Task: estimate the RPBE + defect scattering theory result for Ta_Ru in RuAl in Pm-3m, cubic (remark: not checked against measurements; may not be converged with the cell's size).
Answer: specific residual resistivity (dilute limit) 7.72 μΩ cm per at.%

Q: What does RPBE + defect scattering theory give for interstitial C in Mo in Im-3m?
A: The specific residual resistivity (dilute limit) is 5.42 μΩ cm per at.%.